Calculated properties

Ba2 S5 Te1 Zn1 in No. 36 by DFT-HSE06 -> computed VBM–CBM gap 1.12 eV
Ag1 In3 in No. 166 by DFT-r2SCAN -> width of the photon-energy range with hyperbolic dispersion 0.00 eV, interband ε2 averaged over 800–2500 nm 58
Al1 O6 Sc1 Y2 in No. 14 by DFT-r2SCAN -> C11 335 GPa, C12 140 GPa, C13 124 GPa, C22 337 GPa, C23 132 GPa, C33 306 GPa
Rb3Ce2CdS6 in C2/m by r²SCAN+rVV10 -> net magnetic moment μ 0.00 Bohr magnetons per atom
La6 Ru2 Zn1 in No. 12 by DFT-r2SCAN -> imaginary part of the interband dielectric function at 3 eV 13, imaginary part of the interband dielectric function at 5 eV 6.8
Au4 Ba1 Mg1 Zn2 in No. 166 by DFT-r2SCAN -> ρ × λ (worst axis) 31.9 ×10⁻¹⁶ Ω m²
F1 Tl1 in No. 57 by r²SCAN+rVV10 -> conduction-band effective mass along c 0.31 m0, effective mass of electrons along the crystallographic b axis 0.36 m0, a-axis electron effective mass 0.49 m0
Cd1 Er1 Np1 O6 in No. 102 by DFT-r2SCAN -> volume per atom 14.2 Å3/atom
C6H8Li2O4 in P-1 by r²SCAN+rVV10 -> C11 32.8 GPa, C12 17.4 GPa, C13 4.3 GPa, C22 45.6 GPa, C23 6.2 GPa, C33 24.1 GPa
La4Cu3O4S4 in I-42m by DFT-r2SCAN -> mean net atomic charge of La from Bader analysis 2.05 e, mean net atomic charge of Cu from Bader analysis 0.49 e, mean net atomic charge of O from Bader analysis -1.33 e, mean net atomic charge of S from Bader analysis -1.08 e
As1 Ba1 S2 in No. 5 by r²SCAN+rVV10 -> heat of formation -1.32 eV/atom
Bi2 Hf3 Rh1 Zr3 in No. 189 by DFT-r2SCAN -> ρ × λ (worst axis) 54.9 ×10⁻¹⁶ Ω m²